Calculated properties

formula & symmetry & system & expt. & method & remark & result \\
\hline
wurtzite BP & P63mc & - & BP (phase not stated): formation enthalpy -27.6 kcal/mol, or -0.598 eV/atom (298 K, crystalline, fluorine bomb calorimetry) & LAK & doubtful: it includes the strain energy of another functional's geometry & energy of formation -0.48 eV per atom \\
NiSi2 & Fm-3m & (111) surface, 12.4 Å film & NiSi2 (Fm-3m): work function 5.03 eV & rev-vdW-DF2 & - & work function 4.81 eV \\